Calculated properties

compound & symmetry & method & near-Fermi-level density of states (DOS, window half-width ≈ 0.4 eV) [states/eV per atom] \\
\hline
Mg7In & C2/m & HSE03 & 0.381 \\